- amorphous SiO<sub>2</sub> with 4.1 OH/nm², band of the antisymmetric deformation of CH3 bonded to C (mixed with the scissor of CH2 bonded to C and N; 3 modes per cell) at the reacting site after the step O-H* + (O)2Hf(NEtMe)2* → (O)3Hf(NEtMe)* + HNEtMe (earlier: Hf(NEtMe)4 binds at O-H and loses NEtMe as HNEtMe, then the grafted group loses NEtMe as HNEtMe to another O-H), 1.5 nm² cell: r2SCAN+rVV10 (remark: such values missed their lab check in r2SCAN+rVV10; one small patch, and a learned potential made the glass; the product may have lower forms) harmonic wavenumber (intensity-weighted mean) 1484 cm-1, harmonic wavenumber with D in place of H 1067 cm-1